First-principles data

## a-InGaZnO₄ (cooling rate 270 K/ps), O atom (bonded to 1 In, 1 Ga and 2 Zn; 3.45 Å from the defect) at interstitial H (charge +1; as a hydroxyl; nearest metals Ga at 2.3 Å, Ga at 2.7 Å, Zn at 2.7 Å, In at 2.8 Å and Zn at 3.0 Å)
DFT (r2SCAN) results
remark: not checked against measurements; a learned potential made the glass; without the cell's charged background, about 0.2 eV higher per unit of positive charge; with the core hole its sign may differ
initial-state O 1s core-level binding energy shift relative to the O average in the defect-free film: 0.01 eV
ΔE_B(O 1s, initial state) with respect to the same site in the defect-free cell: 0.06 eV